{"formula": "NiSc2NpO8", "sg": "C2/m", "xc": "r2SCAN+U", "shortest Ni–O bond length [angstrom]": 1.88, "shortest Np–O bond length [angstrom]": 1.90, "shortest Sc–O bond length [angstrom]": 2.02}
{"formula": "BaPb3Te4", "sg": "Cmmm", "xc": "r2SCAN+rVV10", "shortest Pb–Te bond length [angstrom]": 3.23, "shortest Ba–Te bond length [angstrom]": 3.40}
{"formula": "Ac2Ir5B4", "sg": "Fmmm", "xc": "r2SCAN meta-GGA", "shortest Ir–B bond length [angstrom]": 2.17, "shortest Ac–B bond length [angstrom]": 3.10}
{"formula": "Ba2RhPt", "sg": "R3m", "xc": "r2SCAN+rVV10", "shortest Rh–Pt bond length [angstrom]": 2.57, "shortest Ba–Pt bond length [angstrom]": 3.27, "shortest Ba–Rh bond length [angstrom]": 3.27}